Pd4IrTi5 [P4/mmm]; r2SCAN; average Ti Bader charge 1.32 e; average Ir Bader charge -1.61 e; average Pd Bader charge -1.24 e
Zn2VTi2 [C2/m]; r2SCAN; average Ti Bader charge 0.77 e; average V Bader charge -0.12 e; average Zn Bader charge -0.72 e
CrAl2O5 [C2/c]; r2SCAN+U; average Al Bader charge 2.59 e; average Cr Bader charge 2.10 e; average O Bader charge -1.46 e
Ru2GdSiP [I4mm]; r2SCAN; average Gd Bader charge 1.64 e; average Ru Bader charge -0.68 e; average Si Bader charge 0.44 e; average P Bader charge -0.72 e
Ga4MgSc2Y [R-3m]; r2SCAN; average Y Bader charge 1.45 e; average Sc Bader charge 1.40 e; average Mg Bader charge 1.54 e; average Ga Bader charge -1.45 e
AgPd4Ba2Ge3 [P-4m2]; r2SCAN; average Ba Bader charge 1.29 e; average Pd Bader charge -0.58 e; average Ag Bader charge -0.12 e; average Ge Bader charge -0.05 e
AlAu4Y2 [R-3m]; r2SCAN; average Y Bader charge 1.85 e; average Au Bader charge -1.31 e; average Al Bader charge 1.54 e
Ru2MgSr3O9 [P-3m1]; r2SCAN; average Sr Bader charge 1.64 e; average Mg Bader charge 1.77 e; average Ru Bader charge 2.12 e; average O Bader charge -1.21 e
SnGa3Pt2Sr2 [Cm]; r2SCAN; average Sr Bader charge 1.38 e; average Pt Bader charge -1.51 e; average Ga Bader charge 0.09 e; average Sn Bader charge 0.00 e
Y2CaS4 [Pnma]; r2SCAN; average Ca Bader charge 1.55 e; average Y Bader charge 2.04 e; average S Bader charge -1.41 e
Pb3CrLa5 [P-62m]; r2SCAN; average La Bader charge 1.17 e; average Cr Bader charge -0.63 e; average Pb Bader charge -1.74 e
AlBa3HO4 [Pnma]; r2SCAN; average Ba Bader charge 1.52 e; average Al Bader charge 2.52 e; average O Bader charge -1.59 e; average H Bader charge -0.72 e
Pd3Ag5 [Cmmm]; r2SCAN; average Pd Bader charge -0.17 e; average Ag Bader charge 0.10 e
HfCs2BrCl5 [I4mm]; r2SCAN+rVV10; average Cs Bader charge 0.88 e; average Hf Bader charge 2.47 e; average Br Bader charge -0.67 e; average Cl Bader charge -0.71 e
Pd7As2Te [I4/mmm]; r2SCAN; average Pd Bader charge -0.08 e; average As Bader charge 0.16 e; average Te Bader charge 0.22 e
AuPt5 [C2/m]; r2SCAN; average Pt Bader charge -0.01 e; average Au Bader charge 0.04 e
La2Ni4RhSi3 [P-4m2]; r2SCAN; average La Bader charge 1.53 e; average Ni Bader charge -0.50 e; average Rh Bader charge -0.60 e; average Si Bader charge -0.16 e
NpCs2O2F4 [C2/m]; r2SCAN+U; average Cs Bader charge 0.93 e; average Np Bader charge 2.99 e; average O Bader charge -0.92 e; average F Bader charge -0.75 e
HfGaF5 [C2/c]; r2SCAN; average Ga Bader charge 0.92 e; average Hf Bader charge 2.92 e; average F Bader charge -0.77 e
CrAl19O30 [P1]; r2SCAN+U; average Al Bader charge 2.59 e; average Cr Bader charge 1.86 e; average O Bader charge -1.70 e
CoSrRbH6 [F-43m]; r2SCAN; average Rb Bader charge 0.76 e; average Sr Bader charge 1.59 e; average Co Bader charge 0.43 e; average H Bader charge -0.46 e
Mn4FeCo3 [Immm]; r2SCAN; average Mn Bader charge 0.25 e; average Fe Bader charge 0.26 e; average Co Bader charge -0.42 e
La3PtGa10 [Pmmm]; r2SCAN; average La Bader charge 1.45 e; average Pt Bader charge -1.42 e; average Ga Bader charge -0.29 e
GaZn4La2Ge3 [P-4m2]; r2SCAN; average La Bader charge 1.51 e; average Zn Bader charge -0.01 e; average Ga Bader charge -0.40 e; average Ge Bader charge -0.86 e